Calculated properties

Q: What does r2SCAN give for chlorine-site sulfur (S$_{Cl}$) in HCdOCl (space group P6$_3$mc, No. 186) (1 in 8)?
A: The substitution energy is 2.96 eV.

Task: estimate the r²SCAN+D3(BJ) result for chlorine-site selenium (Se$_{Cl}$) (site 2 of 4) in SbI$_3$Cl$_8$ (space group P$\bar{1}$, No. 2) (1 in 24).
Answer: substitution energy 1.40 eV

Q: What does PBE give for nitrogen-site phosphorus (P$_{N}$) (next to 1 Al and 3 Ga) in ordered Ga$_{0.5}$Al$_{0.5}$N (space group R3m, No. 160) (1 in 14)?
A: The substitution energy is 2.54 eV.

Q: What does WC give for fluorine-site oxygen (O$_{F}$) in Ag$_2$F (space group P$\bar{3}$m1, No. 164) (1 in 9) (remark: doubtful: it includes the strain energy of another functional's geometry)?
A: The substitution energy is 1.92 eV.

Task: estimate the r2SCAN result for gold-site silver (Ag$_{Au}$) (2-fold site) in Au$_2$P$_3$ (space group C2/m, No. 12) (1 in 12).
Answer: substitution energy 0.29 eV

Task: estimate the PBEsol result for silicon-site aluminum (Al$_{Si}$) in CoSi$_2$ (space group I4/mmm, No. 139) (under -1.2% of biaxial strain in the (001) plane, 1 in 16) (remark: doubtful: it includes the strain energy of another functional's geometry).
Answer: substitution energy 0.40 eV

Q: What does PET-OMat-S (machine-learned potential) give for Sb substituting for S in Ag4SSe (space group Amm2) (1 in 4)?
A: The substitution energy is 1.11 eV.

Task: estimate the LDA result for gallium-site cadmium (Cd$_{Ga}$) (site 4 of 4) in ordered Ga$_{0.8}$Al$_{0.2}$As (space group R3m, No. 160) (1 in 16) (remark: doubtful: it includes the strain energy of another functional's geometry).
Answer: substitution energy 1.17 eV

Q: What does rSCAN give for Ge substituting for Si in NiSi2 (space group Fm-3m) (1 in 16) (remark: doubtful: it includes the strain energy of another functional's geometry)?
A: The substitution energy is 0.50 eV.

Task: estimate the PET-OMat-S (machine-learned potential) result for indium-site zirconium (Zr$_{In}$) (site 1 of 3) in ordered In$_{0.6}$Ga$_{0.4}$N (space group Cm, No. 8) (1 in 9).
Answer: substitution energy -3.18 eV

Q: What does PBE+D2 give for sodium-site cadmium (Cd$_{Na}$) in NaScO$_2$ (space group R$\bar{3}$m, No. 166) (under +4.5% of biaxial strain in the (0001) plane, 1 in 7) (remark: doubtful: it includes the strain energy of another functional's geometry)?
A: The substitution energy is 3.53 eV.

Task: estimate the SevenNet-l3i5 (machine-learned potential) result for Al substituting for Cr in Mo3CrN4 (space group P-3m1) (1 in 4).
Answer: substitution energy -0.88 eV

Q: What does PBE+D3 give for gallium-site zinc (Zn$_{Ga}$) (site 1 of 2) in ordered In$_{0.5}$Ga$_{0.5}$As (space group Amm2, No. 38) (1 in 8) (remark: doubtful: it includes the strain energy of another functional's geometry)?
A: The substitution energy is 0.89 eV.

Q: What does SevenNet-0 (machine-learned potential) give for potassium-site barium (Ba$_{K}$) in CsKH$_2$F$_4$ (space group I422, No. 97) (1 in 4)?
A: The substitution energy is -1.94 eV.

Q: What does SevenNet-0 (machine-learned potential) give for Sb substituting for S (site 1 of 3) in CdBe3S3Se (space group P3m1) (1 in 12)?
A: The substitution energy is 2.26 eV.

Task: estimate the r²SCAN+D3(BJ) result for oxygen-site chlorine (Cl$_{O}$) in K$_2$TaSbO$_6$ (space group Fm$\bar{3}$m, No. 225) (1 in 24).
Answer: substitution energy 5.36 eV